- Bi2STeCl2 [P3m1]: rVV10 second-order elastic constant C13 17.56 GPa, second-order elastic constant C33 28.44 GPa, second-order elastic constant C44 11.40 GPa, Voigt-Reuss-Hill Poisson ratio ν_VRH 0.291
- FeTi3 [No. 223]: DFT-PBEsol mean density of states in a window of roughly ±0.4 eV centred on EF 1.615 states/eV per atom